Calculated properties

Task: estimate the optB88-vdW result for AlBN<sub>2</sub> (space group R3m) ((0001) in-plane biaxial strain of -0.8%).
Answer: volume per atom 8.2 Å³ per atom